DFT results

[r²SCAN] rhombohedral B12 Mo2 Nb3 (0001) (R-3m, rhombohedral): surface formation energy = 2.86 J m⁻²
[r²SCAN] C49 zirconium disilicide (010): surface formation energy = 1.84 J m⁻²
[r²SCAN] tetragonal Hf2 Nb9 Tc1 (106) (P4/mmm, tetragonal): WF = 4.52 eV
[the Boltzmann equation for a metal (r2SCAN, scaled by Ziman's formula, with PBEsol's spin-orbit correction)] TiP-type HfAs, spin-orbit: if heavy: phonon-limited resistivity at 77 K from the Ziman formula (r2SCAN, including any spin-orbit correction) = 8.41 μΩ·cm